First-principles data

formula; case; theory; remark; result
P at a subsurface interstitial site of the C54-phase TiSi2(131) surface terminated by both Si and Ti; a < b < c, areal density 1.4 P nm⁻², lowest-energy site no deeper than 2.15 Å; BEEF-vdW on rescaled rev-vdW-DF2 geometries; "the same calculation in rev-vdW-DF2 missed its lab check on pure metals; a host atom moved far off its site; metastable, as a structure with a displaced host atom lies over 1 eV lower"; "absorption energy (P taken from gaseous PH3 minus 3/2 H2, negative if exothermic) 2.16 eV; energy relative to P on the surface 3.86 eV"
interstitial N in the subsurface of Si/Ti-terminated Ti5Si3(0001); 2.1 nitrogen atoms per nm², in the most stable of the sites lying up to 2.15 Å under the surface; BEEF-vdW on rescaled rev-vdW-DF2 geometries; the same calculation in rev-vdW-DF2 missed its lab check on pure metals; "absorption energy (N taken from gaseous NH3 minus 3/2 H2, negative if exothermic) -3.07 eV; energy relative to N on the surface -1.56 eV"
ε-TaN(10-11), N termination, with Si in a subsurface interstitial site; Si: 1.2 at./nm², strongest-binding site 2.15–4.3 Å deep; rev-vdW-DF2; "this method missed its lab check on pure metals; a host atom moved far off its site; metastable, as a structure with a displaced host atom lies over 1 eV lower"; "absorption energy (Si taken from solid Si, negative if exothermic) 7.41 eV; energy relative to Si on the surface 7.78 eV"
interstitial H in the subsurface of Al/Ru-terminated RuAl(110); H: 1.3 at./nm², strongest-binding site 2.15–4.3 Å deep; RPBE on rescaled rev-vdW-DF2 geometries; the same calculation in rev-vdW-DF2 missed its lab check on pure metals; "absorption energy (H taken from gaseous ½ H2, negative if exothermic) 0.49 eV; energy relative to H on the surface 1.04 eV"